According to transition-state theory on rev-vdW-DF2//r2SCAN+rVV10, the reaction [C2H3O2]* + MoF6 → F* + [C2H3O2]MoF5 at a full inhibitor layer of acetic acid (bound by AcOH + OH* → C2H3O2* + H2O; 3.4 per nm²), less one molecule per cell, on amorphous SiO2 with 4.1×10¹⁴ OH/cm² (at a gas pressure of 10 Pa, in a 1.45 nm² simulation cell) (remark: not checked against measurements; from a constrained structure, not a true saddle; one patch of a glass that a learned potential made; the slab has a lower form; with estimated vibrations) has a log10 of the net turnover frequency in s⁻¹ at 250 °C, neglecting competing reactions of -7.1, a log10 of the net turnover frequency in s⁻¹ at 400 °C, neglecting competing reactions of -5.5 and a log10 of the net turnover frequency in s⁻¹ at 550 °C, neglecting competing reactions of -4.5.